DFT results

With B2GP-PLYP-D3(BJ)//ωB97X-D3(BJ), we obtain for dissociative electron capture by gaseous Mn(O2CH)2 to form the Mn(O2CH)⁻ anion and neutral O2CH (remark: not checked against measurements) a thermochemical threshold at 0 K of 4.15 eV.
With transition-state theory on CCSD(T)//PBE0-D3(BJ) with Lindemann falloff, we obtain for the gas-phase reaction Ir(hfac)(CO)2 → Ir(CF3)(CO)2 + CF3C(O)CHCO (hfac: hexafluoroacetylacetonate) (remark: the same calculation in ωB97M-V missed its lab check on main-group rates; the saddle lies below the separated products; a bond opens before this saddle, over an unknown barrier) a log10 of the upper limit to the rate constant in s⁻¹ at 300 °C in 100 Pa of N2 of -9.9.
With PBE0-D3(BJ)//ωB97X-D3(BJ), we obtain for the gas-phase ion-pair formation e⁻ + BMe2(SiCl3) → BMe(SiCl3)⁺ + CH3⁻ + e⁻ (remark: not checked against measurements) a thermochemical threshold at 0 K of 11.39 eV.
With DFT-r2SCAN, we obtain for Ce-alloyed polar Pca2₁ Hf0.25Zr0.75O2 with Ce on 6.25% of cation sites (stress-free, one quasi-random Zr23Hf7Ce2O64 cell, single domain, axis 1 the long one and 3 along the polarization as counted from fluorite) (remark: not checked against measurements) a piezoelectric strain constant d33 of -2.1 pm/V, a piezoelectric strain constant d31 of -3.7 pm/V, a piezoelectric strain constant d32 of -2.7 pm/V, a piezoelectric strain constant d15 of -3.3 pm/V, a piezoelectric strain constant d24 of 8.2 pm/V and a d33,f with in-plane substrate clamping, along c of -4.05 pm/V.
With ωB97M(2)//PBE0-D3(BJ), we obtain for the gas-phase reaction NbF → Nb + F (remark: not checked against measurements; spin-orbit coupling is treated only roughly) a BDE at 298 K of 569.2 kJ/mol.
With ωB97X-D3(BJ), we obtain for gaseous Nb(OEt)3⁻ (doublet, anion of: triethoxoniobium) (remark: the ion is at best metastable) a shortest centre–ligand Nb–O bond distance of 1.924 angstrom, a longest centre–ligand distance r_max(Nb–O) of 1.977 angstrom, a narrowest O–Nb–O angle of 106 ° and a largest O–Nb–O bond angle of 145 °.
With HSE06 + one-dimensional multiphonon theory, we obtain for a C atom occupying an O lattice site in baddeleyite-type hafnium oxide (on the O site with 3 Hf neighbours at a mean 2.08 Å, net spin 0 μB at charge +2 and 1 μB at charge +1, in a metastable form at charge +2) (remark: one charge is never the lowest (negative U); the spin is unsure; a lower electronic state was found; other routes probably dominate; such values missed their lab check badly, and real capture can be far faster) a σ_n(T = 300 K) for direct multiphonon capture of an electron at a defect of charge +2 of 1.5e-20 cm², a σ_n(T = 150 K) for direct multiphonon capture of an electron at a defect of charge +2 of 2.4e-21 cm², a σ_n(T = 450 K) for direct multiphonon capture of an electron at a defect of charge +2 of 1.3e-19 cm², an electron trapping coefficient at 300 K via direct multiphonon emission, trap charge state +2 prior to capture of 1.4e-13 cm³/s and an activation energy of the electron capture cross-section near 300 K, charge state +2 of 0.11 eV.
With TASK, we obtain for an O vacancy with added SH near the interface of amorphous HfO2 on amorphous In2O3 (0.6 Å into the amorphous In2O3 from interface 1) (remark: one site in one model; one charge is only metastable; the glass itself may hold the carrier; the passivant doesn't stay bonded at the defect; includes a wider rearrangement of the stack; the same calculation in HSE06 missed its lab check) a Fermi level above the amorphous In2O3 VBM at which charge states +3 and +2 have equal formation energy of 2.42 eV.
Calculations on the gas-phase reaction Co(CO)2(NO)(OH2) → Co(CO)(NO)(OH2) + CO with a collision-limit estimate on r2SCAN-D4//PBE0-D3(BJ) (remark: not checked against measurements; the functionals disagree widely) yield an upper limit of log10 k∞ (k∞ in s⁻¹) at 200 °C of 0.5, an upper limit of log10 k∞ (k∞ in s⁻¹) at 300 °C of 3.6 and an upper limit of log10 k∞ (k∞ in s⁻¹) at 400 °C of 5.7.
Calculations on gaseous BaI2 (name: barium diiodide) with binary-encounter-Bethe (BEB) theory on Hartree-Fock orbitals with an ωB97M-V threshold (remark: not checked against measurements; too low, as an outer core shell is left out) yield a total cross section for ionization by electron impact at 70 eV of 16.3 Å², a total cross section for ionization by electron impact at 100 eV of 14.3 Å², a total cross section for ionization by electron impact at 200 eV of 9.94 Å², a total cross section for ionization by electron impact at 500 eV of 5.27 Å² and a total cross section for ionization by electron impact at 1000 eV of 3.06 Å².
Calculations on an O atom (bonded to 2 In and 1 Ga at 1.81 to 2.31 Å) in low-density amorphous InGaZnO4 (5.24 g/cm³) (defect-free, quenched sample 3) with r2SCAN with semicore states (remark: such values missed their lab check; a learned potential made the glass) yield an oxygen-17 quadrupolar coupling C_Q of 5.50 MHz.
With rev-vdW-DF2, we obtain for the elementary step CHCHCCCH2CHC* + * → CCHCH2CCCHC* + H* on Ir(111) (remark: not checked against measurements) a reaction energy with each species adsorbed separately of 0.27 eV.
With CCSD(T)//ωB97X-D3(BJ), we obtain for Co(CO)2(NO) → Co(CO)2 + NO (gas phase) (remark: not checked against measurements; some of this molecule's thresholds have a large triples correction) a bond dissociation energy at 0 K of 1.75 eV.
Calculations on the reaction Al(CH3)3(g) + NH2* → NH(Al(CH3)2)* + CH4(g) (exchange with a surface group; the two bonds swap partners) at a surface In atom on otherwise H-terminated InN(0001) (H on three top atoms in four, a neighbouring In bears H, 1.30 nm² cell) with r2SCAN+rVV10 (remark: other bonds change too; the surface rearranged as it relaxed) yield a ZPE(TS) − ZPE(initial state of the path) of -0.16 eV, a ZPE contribution to the saddle-point energy relative to the separated reactants of -0.06 eV and a ZPE correction to the reaction energy, separated reactants → separated products of -0.01 eV.
With DFT-r2SCAN, we obtain for a single Ir vacancy on Si-terminated IrSi(011) (MnP type) (ideal cut, lowest-energy termination) (remark: not checked against measurements; the perfect crystal would probably distort at 0 K; a lower path may exist; the crystal distorts easily, so it may depend on the cell) a jump attempt frequency along [100] in Vineyard's harmonic transition state theory of 470 THz and a TS imaginary frequency, magnitude, [100] direction of 1.3 THz.
With transition-state theory on r2SCAN+rVV10, we obtain for bis(ethylcyclopentadienyl)ruthenium adsorbed on a full inhibitor layer of pivalic acid (bound by tBuCOOH → C5H9O2* + ½ H2; 3.4 per nm²) on bare Cu(111) (1.48 nm² cell, gas at 10 Pa) (remark: not checked against measurements; with estimated vibrations) a log10 of the fractional coverage of physisorbed or chemisorbed intact molecules in equilibrium with the gas at 250 °C, not counting reactions of -9.9.
With HSE06 (partly with r2SCAN force constants) + T-matrix and Boltzmann transport, we obtain for Cl on O's site in rutile GeO2 in P42/mnm (charge +1, no free-carrier scattering, 1e20 defects/cm³, averaged over directions) (remark: the same calculation in r2SCAN missed its lab check on dopants that give free carriers; the defect's scattering is probably a little low; rough, as an atom is too loosely held to be harmonic) a lattice thermal conductivity suppression (1 − κ_L/κ_L,0) at 300 K of 19 % and an extra thermal resistivity at T = 300 K of 4.6 m K/kW.
With r2SCAN+rVV10, we obtain for lone Sr atom on a substrate-free pristine 1H-MoSe2 single layer (remark: not checked against measurements; assumes that the spin changes freely) an out-of-plane migration barrier through the layer from the landing site of 5.32 eV.
With DFT-HSE06, we obtain for a Cu atom occupying a Ti lattice site in cubic strontium titanate (remark: this charge state isn't settled) a Cu–O nearest-neighbour bond length for charge +1 of 1.89 angstrom, a Δr(Cu) from the lattice site, q = +1 of 0.00 angstrom, a Cu–O nearest-neighbour bond length for charge 0 of 1.94 angstrom, a Δr(Cu) from the lattice site, q = 0 of 0.05 angstrom, a Cu–O nearest-neighbour bond length for charge -1 of 1.99 angstrom and a Δr(Cu) from the lattice site, q = -1 of 0.00 angstrom.
With optB88-vdW//rev-vdW-DF2, we obtain for CH3CHCHC(CH3)O adsorbed on the Al/Ni termination of NiAl(110) (remark: the same calculation in rev-vdW-DF2 missed its lab check on binding energies) a ΔG_ads (harmonic approximation, 200 °C, 10 Pa) of 0.16 eV, a ΔG_ads (harmonic approximation, 300 °C, 10 Pa) of 0.47 eV and a ΔG_ads (harmonic approximation, 400 °C, 10 Pa) of 0.77 eV.
Calculations on BO* on Si-terminated t-WSi2(112) with r2SCAN+rVV10//rev-vdW-DF2 (remark: the same calculation in rev-vdW-DF2 missed its lab check) yield a formation energy w.r.t. BH3(g) + H2O(g) + H2(g) of -1.75 eV.
Calculations on the gas-phase reaction InCl2(NEtMe) → InHCl2 + MeN=CHMe with PBE0-D3(BJ) (remark: not checked against measurements) yield a ΔH‡ (298 K), one step of 144.2 kJ/mol and a molar entropy of activation for one step at 298 K and 1 bar of -8 J/(mol K).
Calculations on a Ga atom (bonded to 5 O; 3.71 Å from the defect) at an O vacancy holding one H (charge -1; as H on metal; the missing O was bonded to 4 Ga; nearest metals Ga at 1.2 Å, Ga at 1.5 Å, Ga at 3.2 Å, Ga at 3.4 Å and Ga at 3.4 Å) in amorphous Ga2O3 with LAK on r2SCAN geometries (remark: such values missed their lab check; a learned potential made the glass; metals trap two of the electrons, and in HSE06 such forms are almost never as stable as charge +1) yield a ⁷¹Ga quadrupole coupling C_Q (eQV_zz/h) of 7.4 MHz.
Calculations on zinc blende AlN (stress-free) with HSE06 on r2SCAN+rVV10 geometries (remark: not checked against measurements) yield a ΔE_v relative to wurtzite (anion alignment) of -0.19 eV and a CBM relative to wurtzite CBM (aligned at the anions) of -1.27 eV.
Calculations on CaNi2P2 in I4/mmm with r2SCAN + Boltzmann transport (remark: this method missed its lab check) yield a ρ_a(295 K), phonon-limited of 17.9 μΩ·cm, a c-axis phonon-limited resistivity at 295 K of 9.34 μΩ·cm and a direction-averaged phonon-limited resistivity at 295 K of 13.7 μΩ·cm.
Calculations on w-AlN:La with La at 33.3% of cation sites (stress-free, one quasi-random Al32La16N48 cell, single domain) with DFT-r2SCAN (remark: not checked against measurements) yield an elastic constant C11 of 200 GPa, an elastic constant C12 of 111 GPa, an elastic constant C13 of 100 GPa, an elastic constant C33 of 234 GPa and an elastic constant C44 of 44 GPa.
Calculations on B on Si's site next to interstitial H in alpha-quartz SiO2 in P3221 (charge -1, spin 1/2, about C1 symmetry, nucleus: O with 1 B at 1.47 Å and 1 Si at 1.58 Å, 2.35 Å from the atom with the most spin) with r2SCAN on HSE06 geometries (remark: this charge is never the stable one; in a test radical the isotropic part was over 25% off the all-electron value) yield an isotropic ¹⁷O hyperfine constant A_iso of -7.89 MHz and an anisotropic part b of the ¹⁷O hyperfine interaction (A∥ = a_iso + 2b) of -6.94 MHz.
With ωB97M-V//r2SCAN+rVV10, we obtain for NH2 adsorbed on bare Ge(100), with buckled dimers (p(2×2)) (coverage 0.78 per nm², intact) (remark: the same calculation in r2SCAN+rVV10 missed its lab check) an adsorbate binding energy E_b (more negative = stronger binding) of -2.86 eV.
With DFT (LDA), we obtain for Y–Ti co-doped polar o-phase Hf0.5Zr0.5O2 (Pca2_1) with Y on 12.5% and Ti on 6.25% of cation sites, compensated by vacancies on 3.12% of O sites (stress-free, one quasi-random Hf13Zr13Y4Ti2O62 cell) (remark: not checked against measurements; the polar phase is strongly distorted) an average high-frequency dielectric constant ε_∞ of 5.26.
Calculations on a Rh atom occupying a Hf lattice site in HZO in Pc (polar orthorhombic phase, Hf and Zr in alternate (001) planes, charge -1, atom: O with 1 Rh at 1.99 Å and 2 Zr at 2.02 to 2.16 Å, 2.0 Å from the defect) with r2SCAN ΔSCF (remark: such values missed their lab check) yield an O 1s BE shift referenced to the same crystallographic site in the pristine host of 0.09 eV, an O 1s binding energy minus its site-averaged value in the defect-free lattice of -0.13 eV, an initial-state contribution to the O 1s core-level shift relative to the same site in the perfect crystal of 0.39 eV and a ΔE_B(O 1s) due to final-state effects (vs. the same site in the pristine host) of -0.30 eV.
With transition-state theory on optB88-vdW//r2SCAN+rVV10, we obtain for the reaction Hf(NEtMe)4 → Hf(NEtMe)3* + NEtMe* (Hf(NEtMe)4 = tetrakis(ethylmethylamido)hafnium) at a full inhibitor layer of butylphosphonic acid (bound by BuPO3H2 → PC4H10O3* + ½ H2; 5.7 per nm²) on bare Ru(0001) (1.57 nm² cell, gas at 10 Pa) (remark: not checked against measurements; a surface atom is drawn up, over an unknown barrier; from a constrained structure, not a true saddle; the final products' energy is unknown; the reference layer relaxed to a lower form; the top may be a constrained point on the way into the layer; with estimated vibrations) a log10 of the net rate per site in s⁻¹ at 150 °C, ignoring competing reactions of -76.4, a log10 of the net rate per site in s⁻¹ at 250 °C, ignoring competing reactions of -63.2 and a log10 of the net rate per site in s⁻¹ at 350 °C, ignoring competing reactions of -54.1.
Calculations on the reaction Si2H6(g) → SiH3* + SiH3* (dissociative adsorption) at two neighbouring rebonded atoms at a step's foot (bare Si and bare Si) on otherwise hydrogen-terminated Si(001) 2x1 surface with rebonded SB-type steps (4.73 nm² cell) with r2SCAN+rVV10 yield a Si-Si distance at the transition state (a bond that the reaction forms, shorter of two) of 2.89 Å, a Si-Si distance at the transition state (a bond that the reaction forms, longer of two) of 3.09 Å, a TS bond length of the Si–Si bond that is cleaved of 2.39 angstrom and a ν_i(TS), lower bound of 250 cm⁻¹.